DFT results

We ran hybrid DFT (HSE06) on AuBi₂Cs₃Rb₂ (space group R3̄m) and found that its computed widest gap in the density of states around EF is 0.991 eV and its computed energy gap between occupied and unoccupied states is 0.991 eV.
When the (110) surface plane of SnTe₃ (space group P4/mmm) (15.7 Å thick film) is calculated with MS-PBEl, the computed bandgap energy is 0.00 eV.